Calculated properties

NaZn4P3 in R-3m was studied in r2SCAN shifted to the HSE06 gap, where its refractive index at long wavelengths equals 3.10, its electronic permittivity equals 9.62, its refractive index at 589 nm equals 3.66, its birefringence at long wavelengths equals 0.145, its birefringence at 589 nm equals 0.237 and its onset of direct absorption at 1 per μm equals 2.19 eV. Rb4PbP2Se8 in Ibam was studied in r2SCAN+rVV10 shifted to the HSE06 gap, where its refractive index at long wavelengths equals 2.33, its electronic permittivity equals 5.42, its refractive index at 589 nm equals 2.50, its birefringence at long wavelengths equals 0.103, its birefringence at 589 nm equals 0.171 and its onset of direct absorption at 1 per μm equals 2.81 eV. digenite (Cu9S5) was studied in r2SCAN, where its resistivity times mean free path along worst axis equals 75.5 ×10⁻¹⁶ Ω m². Ca2RhP in Amm2 was studied in r2SCAN, where its mean Bader charge (Ca) equals 1.35 e, its mean Bader charge (Rh) equals -1.32 e and its mean Bader charge (P) equals -1.38 e. Sc3AuN in C2/c was studied in r2SCAN, where its calculated band gap with spin-orbit coupling equals 0.00 eV. Ti3Mn2Al3 in Immm was studied in r2SCAN, where its resistivity times mean free path along worst axis equals 55.9 ×10⁻¹⁶ Ω m² and its spin polarisation of current equals 18 %. Within r2SCAN, KAsF6 (potassium hexafluoroarsenate) in R-3m is found to have an electrons per atom (filled shells, K 3p) of 6.0, a band centre from the valence band top (filled shells, K 3p) of -8.90 eV, an electrons per atom (filled shells, As 4s) of 0.6, a band centre from the valence band top (filled shells, As 4s) of -8.41 eV, an electrons per atom (filled shells, As 4p) of 0.9 and a band centre from the valence band top (filled shells, As 4p) of -4.66 eV. Ag2Mn3S6 in C2/m was studied in r2SCAN, where its elastic constant (C44) equals 4.8 GPa, its elastic constant (C55) equals 19.9 GPa, its elastic constant (C66) equals 38.6 GPa, its elastic constant (C15) equals -14.1 GPa, its elastic constant (C25) equals -0.5 GPa and its elastic constant (C35) equals -21.3 GPa. La2SI2 in R-3m was studied in r2SCAN+rVV10, where its field gradient's asymmetry (I) equals 0.00, its quadrupole coupling size (I) equals 52.1 MHz and its highest NQR line (I) equals 15.6 MHz. CaSc2Au2 in P4/mbm was studied in r2SCAN, where its mean Bader charge (Ca) equals 1.25 e, its mean Bader charge (Sc) equals 1.53 e and its mean Bader charge (Au) equals -2.16 e. Within r2SCAN, Sr2Pt2In in Immm is found to have a bulk modulus of 71 GPa. Within r2SCAN, CrAuSn4 in P4/mcc is found to have a calculated band gap with spin-orbit coupling of 0.00 eV. Pb2Cu(OH)2Br3 in I41/acd was studied in r2SCAN+rVV10, where its mean Bader basin volume (Pb) equals 23.7 Å³, its mean Bader basin volume (Cu) equals 14.2 Å³, its mean Bader basin volume (O) equals 14.4 Å³, its mean Bader basin volume (H) equals 2.3 Å³ and its mean Bader basin volume (Br) equals 33.7 Å³. Within r2SCAN, PdCuSn2 in P21/m is found to have a colour CIELAB (L*) of 86, a colour CIELAB (a*) of 1, a colour CIELAB (b*) of 4 and a colour CIELAB (C*) of 4. CrTiVTe4 in Cm was studied in r2SCAN, where its shear modulus equals 27.1 GPa, its Young's modulus equals 69.1 GPa, its Poisson ratio equals 0.27, its density equals 6.19 g/cm³, its hydrostatic bulk modulus equals 50.5 GPa and its universal anisotropy index equals 0.76. Sr2PtZn3Ga4 in P-4m2 was studied in r2SCAN, where its absorption of a small sphere in water (400 to 700 nm) equals 22 μm²/μm³ and its absorption of a small sphere in water (700 to 1350 nm) equals 4.6 μm²/μm³. Within r2SCAN, CaIrPdGa2 in P4/nmm is found to have an electrons per atom (filled shells, Ga 4p) of 2.2 and a band centre from the Fermi level (filled shells, Ga 4p) of -3.35 eV. La2CuIn7 in P4mm was studied in r2SCAN, where its states at the Fermi level per eV per atom of its element (La 5d) equals 0.47, its states at the Fermi level per eV per atom of its element (La 4f) equals 0.14, its states at the Fermi level per eV per atom of its element (Cu 3d) equals 0.068, its states at the Fermi level per eV per atom of its element (In 5s) equals 0.061 and its states at the Fermi level per eV per atom of its element (In 5p) equals 0.17. LaMgPt in P-62m was studied in r2SCAN, where its volume equals 23.5 Å³ per atom. Within r2SCAN, Mg12Pd6Ga in R-3 is found to have an absorption of a small sphere in water (400 to 700 nm) of 23 μm²/μm³ and an absorption of a small sphere in water (700 to 1350 nm) of 3.0 μm²/μm³. C17H15NO in P-1 was studied in r2SCAN+rVV10 shifted to the HSE06 gap, where its onset of direct absorption at 1 per μm equals 3.84 eV, its calculated onset above band gap equals 0.05 eV, its onset of direct absorption at 10 per μm equals 3.88 eV, its direct absorption at 589 nm equals 0.00 per μm and its efficiency of an ideal solar cell 0.5 μm thick by direct absorption equals 0.2 %. MnCrNbO6 in P42nm was studied in r2SCAN+U, where its gap slope with pressure equals 11.0 meV/GPa, its calculated gap slope with log volume equals -2.54 eV, its log moment slope with log volume equals 0.44 and its hydrostatic bulk modulus equals 230 GPa. Within r2SCAN+rVV10, Na2Ga2Te3S in C2 is found to have a nearest neighbours (Ga–S) of 2.29 Å, a nearest neighbours (Ga–Te) of 2.61 Å and a nearest neighbours (Na–S) of 2.76 Å. Within r2SCAN, Y2FeIrGa4 in Amm2 is found to have a calculated band gap of 0.00 eV.